## intermetallic Li3Pd in No. 225, (100) surface plane
r²SCAN results
work function: 2.9 eV

## intermetallic Pt3Zn2Ga in No. 123, (001) surface plane
r²SCAN+rVV10 results
work function: 4.5 eV

## silver oxide AgO in No. 223, (100) surface plane
r²SCAN results
work function: 5.7 eV

## intermetallic Ta3Mo4Re2Fe in No. 123, (110) surface plane
r²SCAN results
work function: 4.7 eV

## intermetallic MnNi7 in No. 225, (110) surface plane
r²SCAN results
work function: 4.5 eV

## HfZr in R-3m, (10-14) surface
r²SCAN+D4 results
work function: 4.3 eV

## iridium silicide Ir2Si3 in No. 194, (0001) surface plane
r²SCAN results
work function: 4.7 eV

## yttrium magnesium aluminum boride YMgAlB6 in No. 51, (012) surface plane
r²SCAN results
work function: 3.6 eV

## intermetallic V2Mo3 in No. 166, (0001) surface plane
r²SCAN results
work function: 3.9 eV

## nickel beryllium phosphide Ni2Be2P in No. 164, (10-11) surface plane, spin-paired calculation
r²SCAN results
work function: 4.7 eV

## ordered Hf0.5Zr0.5Be2 in No. 191, (10-12) surface plane
GGA-PBEsol results
work function: 3.9 eV

## hafnium boride HfB in No. 63, (010) surface plane
r²SCAN results
work function: 3.5 eV

## manganese cobalt phosphide MnCoP4 in No. 18, (010) surface plane, spin-paired calculation
r²SCAN results
work function: 5.3 eV

## manganese iron arsenide Mn4FeAs4 in No. 87, (120) surface plane
r²SCAN results
work function: 4.6 eV

## Cu1 Se1 Si1 in No. 164, (0001) surface plane
r²SCAN+rVV10 results
work function: 3.8 eV

## calcium copper silicide CaCu2Si2 in No. 139, (103) surface plane
r²SCAN results
work function: 3.9 eV